DFT results

- AgFeO$_{2}$ (silver ferrite) (P6$_{3}$/mmc, #194), moments aligned in the same direction: DFT (PBEsol) net magnetic moment 0.26 μB/atom